Calculated properties

Q: What does GFN1-xTB (tight binding) give for Nb2MoWSe8 (niobium molybdenum tungsten selenide) (space group Pmm2, no. 25)?
A: The density of states within about 0.4 eV of the Fermi energy is 0.600 states/eV per atom, the maximum zone-centre vibrational frequency of the computational cell is 279.3 cm-1 and the enthalpy of mixing ΔH_mix from the Pmma end members NbMoSe4 and NbWSe4 is -1.091 meV/atom.

Q: What does r²SCAN give for Ta3MoAs3P (space group Cm, no. 8)?
A: The density of states within about 0.4 eV of the Fermi energy is 0.359 states/eV per atom.

Task: estimate the PBEsol result for a neutral Cu vacancy (site 3 of 5) in AgCu9 (space group Pmmm) (40-atom cell).
Answer: density of states within about 0.4 eV of the Fermi energy 0.298 states/eV per atom

Q: What does PBEsol give for a neutral phosphorus-site vacancy (VP) (site 4 of 4) in Fe3CoP4 (iron cobalt phosphide) (space group Pm, no. 6) (32-atom cell)?
A: The density of states within about 0.4 eV of the Fermi energy is 0.667 states/eV per atom, the spin polarization near E_F is -29.73 %, the total magnetic moment per cell is 5.785 μ_B and the largest atomic spin magnetic moment is 1.063 μ_B.

Q: What does r²SCAN give for a neutral ruthenium-site vacancy (VRu) (site 1 of 3) in intermetallic Ru3CuAl4 (space group P4/mmm, no. 123) (32-atom cell)?
A: The density of states within about 0.4 eV of the Fermi energy is 0.395 states/eV per atom.

Q: What does HSE06 give for intermetallic Nb4WMo3 (space group P4/mmm, no. 123)?
A: The density of states within about 0.4 eV of the Fermi energy is 0.591 states/eV per atom.

Task: estimate the HSE06 result for intermetallic Ti17Sn (space group P6/mmm, no. 191) (close pair).
Answer: density of states within about 0.4 eV of the Fermi energy 0.638 states/eV per atom

Task: estimate the OFR2 result for Lu substituting for Y in YTaN2 (space group R-3m) (1 in 7).
Answer: density of states within about 0.4 eV of the Fermi energy 0.331 states/eV per atom

Task: estimate the HSEsol result for a neutral tin antisite on the rhodium site (SnRh) (site 2 of 3) in intermetallic Sr2Rh4Sn3Bi (space group P-4m2, no. 115) (30-atom cell).
Answer: density of states within about 0.4 eV of the Fermi energy 0.441 states/eV per atom

Task: estimate the PBEsol result for a neutral nickel antisite on the iridium site (NiIr) in MgNi2IrO6 (magnesium nickel iridium oxide) (space group R3, no. 146) (40-atom cell).
Answer: density of states within about 0.4 eV of the Fermi energy 0.540 states/eV per atom, spin polarization near E_F 19.22 %, total magnetic moment per cell 4.983 μ_B and largest atomic spin magnetic moment 0.775 μ_B

Task: estimate the OFR2 result for a neutral platinum-site vacancy (VPt) in intermetallic SrYPt2Ga2 (space group C2/m, no. 12) (24-atom cell).
Answer: density of states within about 0.4 eV of the Fermi energy 0.622 states/eV per atom

Task: estimate the HSEsol result for an indium atom occupying a silicon lattice site (InSi) in Sc2Co3Si (scandium cobalt silicide) (space group P63/mmc, no. 194) (1 in 6).
Answer: density of states within about 0.4 eV of the Fermi energy 0.383 states/eV per atom

Q: What does HSE06 give for Al substituting for Mg in MgNiAu6 (space group P4/mmm) (1 in 4)?
A: The density of states within about 0.4 eV of the Fermi energy is 0.298 states/eV per atom.

Task: estimate the r²SCAN result for a bismuth atom occupying a palladium lattice site (BiPd) in kotulskite (PdTe) (space group P63/mmc, no. 194) (4.17% Bi) (remark: doubtful).
Answer: density of states within about 0.4 eV of the Fermi energy 0.475 states/eV per atom

Q: What does r2SCAN+rVV10 give for Cu3Au-type PtNi3?
A: The density of states within about 0.4 eV of the Fermi energy is 1.139 states/eV per atom, the spin polarization near E_F is -72.09 % and the largest atomic spin magnetic moment is 0.882 μ_B.

Task: estimate the HSE06 result for intermetallic Mn5FeNi4 (space group P4/m, no. 83).
Answer: density of states within about 0.4 eV of the Fermi energy 0.227 states/eV per atom, spin polarization near E_F 4.46 % and largest atomic spin magnetic moment 3.953 μ_B

Q: What does r²SCAN give for a neutral magnesium-site vacancy (VMg) (next to 4 Ga and 8 Mg) in intermetallic Mg6GaSn (space group P4/mmm, no. 123) (32-atom cell)?
A: The density of states within about 0.4 eV of the Fermi energy is 0.363 states/eV per atom.

Task: estimate the HSE06+D3(BJ) result for an iodine atom occupying a sulfur lattice site (IS) (site 6 of 7) in Nb2W2S7Se (space group P1, no. 1) (1 in 28).
Answer: density of states within about 0.4 eV of the Fermi energy 0.315 states/eV per atom

Task: estimate the HISS result for PtZn7 (space group Fm-3m).
Answer: density of states within about 0.4 eV of the Fermi energy 0.198 states/eV per atom

Q: What does r²SCAN give for a neutral H interstitial in Pt4Au5 (space group I4/mmm) (27-atom cell)?
A: The density of states within about 0.4 eV of the Fermi energy is 0.638 states/eV per atom.

Q: What does BEEF-vdW give for infinite-layer CaCuO2?
A: The density of states within about 0.4 eV of the Fermi energy is 0.206 states/eV per atom.

Q: What does r²SCAN give for AgCuPS4 (space group I-4)?
A: The density of states within about 0.4 eV of the Fermi energy is 0.553 states/eV per atom.

Q: What does r²SCAN give for a germanium atom occupying an aluminum lattice site (GeAl) in intermetallic YAu2Al3 (space group P6/mmm, no. 191) (1 in 18)?
A: The density of states within about 0.4 eV of the Fermi energy is 0.283 states/eV per atom.

Task: estimate the r²SCAN result for Sn substituting for Sb in Sc2AsSb (space group R-3m) (1 in 7).
Answer: density of states within about 0.4 eV of the Fermi energy 0.233 states/eV per atom

Task: estimate the HLE17 result for a neutral nitrogen-site vacancy (VN) in Ba3SnN (barium tin nitride) (space group Pm-3m, no. 221) (40-atom cell) (remark: doubtful).
Answer: density of states within about 0.4 eV of the Fermi energy 0.971 states/eV per atom

Task: estimate the PBEsol result for Fe5AgGe2 (iron silver germanide) (space group R3m, no. 160) (close pair).
Answer: density of states within about 0.4 eV of the Fermi energy 0.866 states/eV per atom, spin polarization near E_F -29.12 %, total magnetic moment per cell 19.62 μ_B and largest atomic spin magnetic moment 2.515 μ_B

Q: What does PBEsol give for a germanium atom occupying an aluminum lattice site (GeAl) in In2AlSb3 (indium aluminum antimonide) (space group P1, no. 1) (1 in 6)?
A: The density of states within about 0.4 eV of the Fermi energy is 0.403 states/eV per atom.

Q: What does PBEsol give for intermetallic CePdGa6 (space group P4/mmm, no. 123)?
A: The density of states within about 0.4 eV of the Fermi energy is 1.469 states/eV per atom.

Task: estimate the HSE06 result for a neutral Ti vacancy in TiPdZn2 (space group F-43m) (32-atom cell).
Answer: density of states within about 0.4 eV of the Fermi energy 0.420 states/eV per atom

Task: estimate the vdW-DF-cx result for Sc6Bi3Te2S (space group C2/m).
Answer: density of states within about 0.4 eV of the Fermi energy 0.551 states/eV per atom

Task: estimate the PBEsol result for neutral interstitial oxygen (O_i) in intermetallic TbRuGa3 (space group Pm-3m, no. 221) (30-atom cell).
Answer: density of states within about 0.4 eV of the Fermi energy 1.258 states/eV per atom, spin polarization near E_F -66.73 %, total magnetic moment per cell 35.52 μ_B and largest atomic spin magnetic moment 5.903 μ_B

Task: estimate the r²SCAN result for a neutral Ga vacancy in Y2ScGaN (space group P4/mmm) (30-atom cell).
Answer: density of states within about 0.4 eV of the Fermi energy 0.644 states/eV per atom